{"compound": "HgPSe2S", "space_group": "#2", "method": "HSE", "calculated band gap [eV]": 1.78}
{"compound": "BaAg2Te2", "space_group": "#62", "method": "HSE", "calculated band gap [eV]": 1.47}
{"compound": "K5LaTe8", "space_group": "I-4", "method": "r²SCAN+rVV10", "calculated band gap [eV]": 1.02}
{"compound": "TlCa2SbTe4", "space_group": "P21/m", "method": "HSE", "calculated band gap [eV]": 0.94}
{"compound": "Sn3BrF5", "space_group": "#14", "method": "HSE", "calculated band gap [eV]": 3.96}
{"compound": "CsOCN", "space_group": "#46", "method": "HSE", "calculated band gap [eV]": 5.99}
{"compound": "K4Ge2SiTe6", "space_group": "#1", "method": "DD-r²SCANH with spin-orbit coupling", "calculated band gap [eV]": 2.18}
{"compound": "RhTe6Cl3", "space_group": "R-3c", "method": "r²SCAN+rVV10", "calculated band gap [eV]": 1.29}